glassy SiO2 of low density, reaction Si-O + H2O → Si-OH + H-O of one molecule with one Si-O bond, before reaction, molecule adjacent to a single bond of length 1.63 Å selected for low TS energy, target Si bound to 4 O, departing O bound to 2 Si with a bond angle of 125° by r²SCAN+rVV10 (remark: the glass is a bond-switching model) => Si(attacked)–O(leaving) distance 1.66 Å, distance between the attacked Si and the O of the molecule 2.17 Å, r(O_mol···H_transferred) 0.97 Å, interatomic distance between the departing O and the migrating H 2.68 Å
CH2-bridged OSG (SiCOH) with CH2 at 25% of the bridging sites (modeled as Si32C16O48H32), reaction Si-O + NH3 → Si-NH2 + H-O of one molecule with one Si-O bond, before reaction, molecule adjacent to a single bond of length 1.62 Å selected for low TS energy, target Si bound to 4 O, departing O bound to 2 Si with a bond angle of 162° by r²SCAN+rVV10 (remark: the glass is a bond-switching model) => Si(attacked)–O(leaving) distance 1.66 Å, distance between the attacked Si and the N of the molecule 2.11 Å, r(N_mol···H_transferred) 1.02 Å, interatomic distance between the departing O and the migrating H 2.59 Å
vitreous Si4O5N2, reaction Si-O + HF → Si-F + H-O of one molecule with one Si-O bond, product of attack on a representative 1.62 Å Si–O bond, attacked Si initially coordinated by 4 O, leaving O by 2 Si at 131° to that bond by r²SCAN+rVV10 (remark: a learned potential made the glass) => Si(attacked)–O(leaving) distance 2.97 Å, distance between the attacked Si and the F of the molecule 1.57 Å, r(F_mol···H_transferred) 3.25 Å, interatomic distance between the departing O and the migrating H 0.97 Å
amorphous carbon-doped silicon oxide (SiCOH) with a methyl/Si molar ratio of two thirds (represented by Si27C18O45H54), reaction Si-O + HBr → Si-Br + H-O of one molecule with one Si-O bond, product of attack on a representative 1.62 Å Si–O bond, attacked Si initially coordinated by 4 O, leaving O by 2 Si at 139° to that bond by r²SCAN+rVV10 (remark: the glass is a bond-switching model) => Si(attacked)–O(leaving) distance 3.28 Å, distance between the attacked Si and the Br of the molecule 2.24 Å, r(Br_mol···H_transferred) 2.44 Å, interatomic distance between the departing O and the migrating H 0.97 Å
phosphosilicate glass with one P to eight Si (modelled as Si32P4O74), reaction Si-O + NH3 → Si-NH2 + H-O of one molecule with one Si-O bond, at one 1.6 Å bond picked as typical, with the attacked Si bonded to 4 O, and the leaving O to 2 Si at an angle of 161° to the bond, with the molecule beside it, before it reacts by r²SCAN+rVV10 (remark: the glass is a bond-switching model) => Si(attacked)–O(leaving) distance 1.61 Å, distance between the attacked Si and the N of the molecule 4.01 Å, r(N_mol···H_transferred) 1.02 Å, interatomic distance between the departing O and the migrating H 4.53 Å
amorphous SiO2 with one OH group to six Si (modelled as Si36O75H6), reaction Si-O + NH3 → Si-NH2 + H-O of one molecule with one Si-O bond, at one 1.62 Å bond picked as typical, with the attacked Si bonded to 4 O, and the leaving O to 2 Si at an angle of 137° to the bond, in the product by r²SCAN+rVV10 (remark: the glass is a bond-switching model) => Si(attacked)–O(leaving) distance 3.25 Å, distance between the attacked Si and the N of the molecule 1.71 Å, r(N_mol···H_transferred) 1.84 Å, interatomic distance between the departing O and the migrating H 0.98 Å
carbon-doped oxide (SiCOH) with one CH3 per Si (amorphous Si22C22O33H66 model), reaction Si-O + NH3 → Si-NH2 + H-O of one molecule with one Si-O bond, product of attack on Si bonded to 3 O and 1 C at one representative 1.62 Å bond, displacing O bonded to 2 Si at 150° to that bond by r²SCAN+rVV10 (remark: the glass is a bond-switching model) => Si(attacked)–O(leaving) distance 3.20 Å, distance between the attacked Si and the N of the molecule 1.71 Å, r(N_mol···H_transferred) 3.54 Å, interatomic distance between the departing O and the migrating H 0.97 Å
amorphous Si2N2O, reaction Si-O + HCl → Si-Cl + H-O of one molecule with one Si-O bond, at one 1.64 Å bond picked as typical, with the attacked Si bonded to 1 O and 3 N, and the leaving O to 2 Si at an angle of 126° to the bond, in the product by r²SCAN+rVV10 (remark: a learned potential made the glass; other bonds change too) => Si(attacked)–O(leaving) distance 3.69 Å, distance between the attacked Si and the Cl of the molecule 2.12 Å, r(Cl_mol···H_transferred) 2.66 Å, interatomic distance between the departing O and the migrating H 0.97 Å
organosilicate glass (SiCOH) with one methyl group to three Si (modelled as Si30C10O55H30), reaction Si-O + H2 → Si-H + H-O of one molecule with one Si-O bond, at one 1.62 Å bond picked for a low transition state, with the attacked Si bonded to 4 O, and the leaving O to 2 Si at an angle of 122° to the bond, in the product by r²SCAN+rVV10 (remark: the glass is a bond-switching model) => Si(attacked)–O(leaving) distance 3.16 Å, d(Si–H) between the attacked atom and the attacking atom from the molecule 1.46 Å, d(H_attacking–H_transferred) 2.49 Å, interatomic distance between the departing O and the migrating H 0.97 Å
amorphous SiOCN with 11% H (modelled as Si40O40N18C10H14), reaction Si-O + HF → Si-F + H-O of one molecule with one Si-O bond, at one 1.63 Å bond picked as typical, with the attacked Si bonded to 2 O, 1 N and 1 C, and the leaving O to 2 Si at an angle of 126° to the bond, in the product by r²SCAN+rVV10 (remark: the glass is a bond-switching model; the attacked bond doesn't fully break) => Si(attacked)–O(leaving) distance 1.93 Å, distance between the attacked Si and the F of the molecule 1.65 Å, r(F_mol···H_transferred) 1.95 Å, interatomic distance between the departing O and the migrating H 0.99 Å
vitreous MgSiO3, reaction Si-O + NH3 → Si-NH2 + H-O of one molecule with one Si-O bond, TS, one representative site with initial d(Si–O) = 1.63 Å and ∠Si–O–Si = 125°, attacked Si neighbors 4 O, leaving O neighbors 2 Si by r²SCAN+rVV10 (remark: a learned potential made the glass; other bonds change too) => Si(attacked)–O(leaving) distance 1.98 Å, distance between the attacked Si and the N of the molecule 1.97 Å, r(N_mol···H_transferred) 1.45 Å, interatomic distance between the departing O and the migrating H 1.05 Å
H-free amorphous silicon oxycarbide with 9 at.% C (Si42C10O64 model), reaction Si-O + NH3 → Si-NH2 + H-O of one molecule with one Si-O bond, pre-reaction complex at a representative 1.61 Å Si–O bond, attacked Si coordinated by 4 O, leaving O by 2 Si at 122° to that bond by r²SCAN+rVV10 (remark: the glass is a bond-switching model) => Si(attacked)–O(leaving) distance 1.66 Å, distance between the attacked Si and the N of the molecule 1.90 Å, r(N_mol···H_transferred) 1.03 Å, interatomic distance between the departing O and the migrating H 2.71 Å
BPSG (Si28B6P4O75 model, Si:B:P = 14:3:2), reaction Si-O + H2 → Si-H + H-O of one molecule with one Si-O bond, at one 1.62 Å bond picked for a low product, with the attacked Si bonded to 4 O, and the leaving O to 1 B and 1 Si at an angle of 121° to the bond, with the molecule beside it, before it reacts by r²SCAN+rVV10 (remark: the glass is a bond-switching model; other bonds change too) => Si(attacked)–O(leaving) distance 1.62 Å, d(Si–H) between the attacked atom and the attacking atom from the molecule 3.83 Å, d(H_attacking–H_transferred) 0.75 Å, interatomic distance between the departing O and the migrating H 3.15 Å